Calculations on Pt₃NaB [P6/mmm] with DFT (r2SCAN) yield an average DOS within approximately ±0.4 eV of the Fermi level of 0.270 states/eV per atom.